Computed values

Task: estimate the PBE result for the point defect Al_Si in LaRuSi (space group P4/nmm, tetragonal) (1 in 8).
Answer: substitution energy 0.97 eV

Q: What does AM05 give for the point defect Ba_Cs in CsCdF₃ (space group R3̄m, rhombohedral) (under +3% of biaxial strain in the (111) plane (on the ordered crystal's own axes), 1 in 8) (remark: doubtful)?
A: The substitution energy is -1.42 eV.

Task: estimate the r2SCAN+rVV10 result for the point defect Hg_In in a sheet of InGa₃Se₄ (1 in 4) (remark: doubtful: it includes the strain energy of another functional's geometry).
Answer: substitution energy 1.72 eV

Q: What does SevenNet-l3i5 (machine-learned potential) give for the point defect O_N (site 2 of 3) in HfTi₄N₅ (space group R3̄m, rhombohedral) (1 in 20)?
A: The substitution energy is -1.33 eV.